formula; symmetry; case; theory; result
RuCo₂PtAl₄; #65; -; SevenNet-0 (machine-learned potential); lowest optical-branch frequency at the BZ center (negative for an imaginary mode) 75.28 cm-1
Ge₂SSe₃; #5; +1.6% strain along [001], no Poisson relaxation; GGA-PBE; "lowest optical-branch frequency at the BZ center (negative for an imaginary mode) 48.58 cm-1; average high-frequency dielectric constant 6.644; directionally averaged long-wavelength refractive index 2.578"
ZrVN₂; #123; +2.25% strain along [110], no Poisson relaxation; GGA-PBEsol; magnetic moment 0.25 Bohr magnetons per atom
Y6ScInN8; P2/m; -; GGA-PBE; ΔHf -1.47 eV/atom